Calculated properties

Ge₃N₈Si₃ (space group Imm2), neutral Si vacancy defect (Vac_{Si}) (4-fold site), vs. pure elements, 28 atoms/cell; DFT-PBE; formation energy 8.52 eV
S₂Te₂TiW (space group P6̄m2), neutral Te-on-Ti antisite defect (Te_{Ti}), vs. pure elements, 24 atoms/cell; PBE+D3(BJ); formation energy 4.34 eV